Calculated properties

| crystal | system | method | remark | highest temperature of the ALD window (scanned from 50 to 400 °C) [°C] |
|---|---|---|---|---|
| thermal ALD of Ir on Ir(111) from Ir(hfac)(CO)2, then O3 | doses: 10 Pa for 2 s then 100 Pa for 10 s, with 5 s purges, hfac: hexafluoroacetylacetonate | a mean-field microkinetic model on optB88-vdW//rev-vdW-DF2 (worse than guessing on published processes) | this model missed its lab check; the model has no sink for the precursor's carbon, so any that stays limits growth; no sign that the precursor is stable; saturation is unsure, as dense layers rebuild the surface; near this end, the outcome rests on a by-product's vapour pressure, which is very unsure; near this end, the cycles swing, perhaps falsely, and their mean is taken | 400 |